Formula  Symmetry  Case  Method  Remark  Energy relative to the Pm order [meV/atom]
Zr₂PtNiSi₄  Cmc2₁  Cmc21 order with 100% unlike pairs  LDA  doubtful: it includes the strain energy of another functional's geometry  -5.662